Simulation summary

According to HSE06, La4AlSiNO8 in P21/c (remark: doubtful) has a hole effective mass mh* harmonically averaged over directions of 3.297 m_0.
According to PBEsol, Mg2Cd6S5Se3 in P3m1 (on the lattice of Mg2Zn6S5Se3) has a hole effective mass mh* harmonically averaged over directions of 0.393 m_0.